First-principles data

Calculations on Cs3Rb2KF6 in C2/m with r2SCAN yield an electron band mass of 0.46 m_e.
Calculations on BaCaCoN₂ in C2/m, #12 with r2SCAN yield an electron band mass of 1.20 m_e.
Calculations on Zn₂Si₂SbAs₃ in C2, #5 with r2SCAN yield an electron band mass of 0.17 m_e.
With r2SCAN, we obtain for InAlN₂ in I-42d, #122 an electron band mass of 0.21 m_e.
Calculations on Er₂ZrS₅ in Pnma, #62 with r2SCAN yield an electron band mass of 0.89 m_e.
With r2SCAN+rVV10, we obtain for C4H14B5NO11 in P-1 an electron band mass of 0.91 m_e.
Calculations on CdH₂Cl₂ in C2/m, #12 with r2SCAN+rVV10 yield an electron band mass of 0.62 m_e.
Calculations on neptunium tetrachloride in I4₁/amd, #141 with r2SCAN+rVV10 yield an electron band mass of 8.70 m_e.
Calculations on Rb₂CeAg₂Te₄ in C2/m, #12 with r2SCAN+rVV10 yield an electron band mass of 29.00 m_e.
With r2SCAN+rVV10, we obtain for CuBr2 in C2/m an electron band mass of 1.30 m_e.
With r2SCAN, we obtain for AgP₂O₆ in Cmcm, #63 an electron band mass of 3.30 m_e.
With r2SCAN+rVV10, we obtain for RbLiAg₂Br₄ in I222, #23 an electron band mass of 0.43 m_e.
Calculations on NaTlCaF₆ in P4₂nm, #102 with r2SCAN yield an electron band mass of 0.89 m_e.
With r2SCAN, we obtain for SrCaCdF₆ in P-31c, #163 an electron band mass of 0.61 m_e.
With r2SCAN, we obtain for Na₃OsO₄ in P2/c, #13 an electron band mass of 15.00 m_e.
With r2SCAN+rVV10, we obtain for C11H13BrN2O2S2 in P-1 an electron band mass of 3.80 m_e.
Calculations on C₃₆H₁₂F₄N₄ in P-1, #2 with r2SCAN+rVV10 yield an electron band mass of 2.50 m_e.
Calculations on lithium manganese phosphate in Cmcm, #63 with r2SCAN+U yield an electron band mass of 0.53 m_e.
With r2SCAN+U, we obtain for Li2MgMn3O8 in P4332 an electron band mass of 1.40 m_e.
Calculations on C₁₂H₂₀AuF₆N₄Sb in P-1, #2 with r2SCAN+rVV10 yield an electron band mass of 5.30 m_e.
With r2SCAN, we obtain for KPaOS2 in P4/mmm an electron band mass of 4.40 m_e.
Calculations on SrCaAuBi in F-43m, #216 with r2SCAN+rVV10 yield an electron band mass of 0.15 m_e.
Calculations on Ca₂NbN₃ in Cmc2₁, #36 with r2SCAN yield an electron band mass of 1.30 m_e.
Calculations on AgZnPO4 in I-4 with r2SCAN yield an electron band mass of 0.45 m_e.
Calculations on C₁₇H₁₂BrClN₂O in P-1, #2 with r2SCAN+rVV10 yield an electron band mass of 24.00 m_e.
With r2SCAN, we obtain for Ca2Ag3TaO6 in C2/m an electron band mass of 0.54 m_e.
Calculations on C15H8FNO2 in P-1 with r2SCAN+rVV10 yield an electron band mass of 4.20 m_e.
With r2SCAN+rVV10, we obtain for Na₆Si₂Se₇ in C2/c, #15 an electron band mass of 0.31 m_e.
Calculations on ScIrF₆ in R-3, #148 with r2SCAN yield an electron band mass of 1.50 m_e.
Calculations on Pb₂YSbO₆ in Fm-3m, #225 with r2SCAN yield an electron band mass of 0.33 m_e.
With r2SCAN+rVV10, we obtain for CsScSe₄ in P4/nbm, #125 an electron band mass of 0.65 m_e.
With r2SCAN, we obtain for SrLa₄Al₄TiO₁₅ in Cmmm, #65 an electron band mass of 2.80 m_e.